Simulation summary

trigonal RaPbSO6 (space group No. 149) / PBEsol / stiffness matrix element C33: 113.7 GPa / stiffness matrix element C44: 32.16 GPa / polycrystalline Poisson's ratio ν (Hill average): 0.338 / polycrystalline longitudinal sound velocity: 4.470 km s⁻¹ / transverse wave speed cT in a polycrystalline solid: 2.212 km s⁻¹ / Debye temperature ΘD from the average sound velocity: 299.1 K
tetragonal Ta2Mo (space group No. 129) / GAM / stiffness matrix element C33: 312.3 GPa / stiffness matrix element C44: 127.4 GPa / polycrystalline Poisson's ratio ν (Hill average): 0.292 / polycrystalline longitudinal sound velocity: 4.958 km s⁻¹ / transverse wave speed cT in a polycrystalline solid: 2.688 km s⁻¹ / Debye temperature ΘD from the average sound velocity: 344.9 K
tetragonal KNaMg2Bi2 (space group No. 99) / PBEsol / stiffness matrix element C33: 31.22 GPa / stiffness matrix element C44: 8.10 GPa / polycrystalline Poisson's ratio ν (Hill average): 0.275 / polycrystalline longitudinal sound velocity: 2.858 km s⁻¹ / transverse wave speed cT in a polycrystalline solid: 1.592 km s⁻¹ / Debye temperature ΘD from the average sound velocity: 168.1 K
tetragonal BaMgSF2 (space group No. 99) / PBEsol / stiffness matrix element C33: 58.62 GPa / stiffness matrix element C44: 23.00 GPa / polycrystalline Poisson's ratio ν (Hill average): 0.292 / polycrystalline longitudinal sound velocity: 4.798 km s⁻¹ / transverse wave speed cT in a polycrystalline solid: 2.600 km s⁻¹ / Debye temperature ΘD from the average sound velocity: 327.4 K
trigonal CaMg2As2O8 (space group No. 147) / HSE06 / stiffness matrix element C33: 116.5 GPa / stiffness matrix element C44: 22.17 GPa / polycrystalline Poisson's ratio ν (Hill average): 0.340 / polycrystalline longitudinal sound velocity: 6.088 km s⁻¹ / transverse wave speed cT in a polycrystalline solid: 2.995 km s⁻¹ / Debye temperature ΘD from the average sound velocity: 408.8 K
tetragonal NaCaAsO4 (space group No. 82) / PBEsol / stiffness matrix element C33: 38.91 GPa / stiffness matrix element C44: 10.45 GPa / polycrystalline Poisson's ratio ν (Hill average): 0.366 / polycrystalline longitudinal sound velocity: 4.402 km s⁻¹ / transverse wave speed cT in a polycrystalline solid: 2.021 km s⁻¹ / Debye temperature ΘD from the average sound velocity: 260.5 K
tetragonal Zr4CdGa (space group No. 97) / PBEsol / stiffness matrix element C33: 134.0 GPa / stiffness matrix element C44: 52.39 GPa / polycrystalline Poisson's ratio ν (Hill average): 0.337 / polycrystalline longitudinal sound velocity: 4.703 km s⁻¹ / transverse wave speed cT in a polycrystalline solid: 2.333 km s⁻¹ / Debye temperature ΘD from the average sound velocity: 283.9 K
Mg2Cd3Te5 (space group I-4m2) / PBEsol / stiffness matrix element C33: 48.56 GPa / stiffness matrix element C44: 17.88 GPa / polycrystalline Poisson's ratio ν (Hill average): 0.351 / polycrystalline longitudinal sound velocity: 3.360 km s⁻¹ / transverse wave speed cT in a polycrystalline solid: 1.609 km s⁻¹ / Debye temperature ΘD from the average sound velocity: 166.4 K
hexagonal Sc2MoB6 (space group No. 191) / PBEsol / stiffness matrix element C33: 400.3 GPa / stiffness matrix element C44: 244.6 GPa / polycrystalline Poisson's ratio ν (Hill average): 0.135 / polycrystalline longitudinal sound velocity: 10.48 km s⁻¹ / transverse wave speed cT in a polycrystalline solid: 6.808 km s⁻¹ / Debye temperature ΘD from the average sound velocity: 1062 K
trigonal Ta6CN2 (space group No. 149) / HSE06 / stiffness matrix element C33: 549.5 GPa / stiffness matrix element C44: 181.9 GPa / polycrystalline Poisson's ratio ν (Hill average): 0.264 / polycrystalline longitudinal sound velocity: 5.847 km s⁻¹ / transverse wave speed cT in a polycrystalline solid: 3.313 km s⁻¹ / Debye temperature ΘD from the average sound velocity: 462.5 K
tetragonal BaAu2Si2 (space group No. 139) / HISS+SOC / stiffness matrix element C33: 157.5 GPa / stiffness matrix element C44: 67.21 GPa / polycrystalline Poisson's ratio ν (Hill average): 0.285 / polycrystalline longitudinal sound velocity: 4.061 km s⁻¹ / transverse wave speed cT in a polycrystalline solid: 2.227 km s⁻¹ / Debye temperature ΘD from the average sound velocity: 268.5 K
tetragonal Ir3Ga2Al (space group No. 123) / PBEsol / stiffness matrix element C33: 312.3 GPa / stiffness matrix element C44: 86.27 GPa / polycrystalline Poisson's ratio ν (Hill average): 0.364 / polycrystalline longitudinal sound velocity: 4.768 km s⁻¹ / transverse wave speed cT in a polycrystalline solid: 2.203 km s⁻¹ / Debye temperature ΘD from the average sound velocity: 309.3 K
P2Se3 (space group P-3m1) / rev-vdW-DF2 / stiffness matrix element C33: 50.24 GPa / stiffness matrix element C44: 10.55 GPa / polycrystalline Poisson's ratio ν (Hill average): 0.268
Pt3SSe2Te3 (space group P3m1) / rVV10 / stiffness matrix element C33: 44.21 GPa / stiffness matrix element C44: 23.82 GPa / polycrystalline Poisson's ratio ν (Hill average): 0.280
hexagonal TaMoRh6 (space group No. 187) / PBEsol / stiffness matrix element C33: 568.8 GPa / stiffness matrix element C44: 133.5 GPa / polycrystalline Poisson's ratio ν (Hill average): 0.279 / polycrystalline longitudinal sound velocity: 6.181 km s⁻¹ / transverse wave speed cT in a polycrystalline solid: 3.420 km s⁻¹ / Debye temperature ΘD from the average sound velocity: 470.7 K
hexagonal Ti2AgNiAl2 (space group No. 187) / PBEsol / stiffness matrix element C33: 181.8 GPa / stiffness matrix element C44: 45.22 GPa / polarization-averaged intraband plasma energy: 4.137 eV / Drude plasma frequency for light polarized in the basal plane: 2.229 eV / c-axis Drude plasma frequency: 6.435 eV / orientation-averaged ρλ product: 10.04 10⁻¹⁶ Ω m²